We ran r2SCAN on an interstitial oxygen atom paired with a substitutional sulfur atom on the molybdenum site in Mo (molybdenum) (#229) (108-site supercell, 2.79 Å apart, sharing no host neighbours, O beside 5 Mo) (remark: not checked against measurements; the interaction reaches far, so further shells and periodic images may matter) and found that its binding energy (positive if they attract) is 1.266 eV.